When Sc2FeCuO6 (Ibca) is calculated with r2SCAN+U, the computed band gap is 0.97 eV.

When TiHfAuO5 (Pbcn) is calculated with HSE06, the computed band gap is 2.79 eV.